Computed values

1. Th2C2Te in C2/c: r2SCAN meta-GGA heat of formation -0.92 eV/atom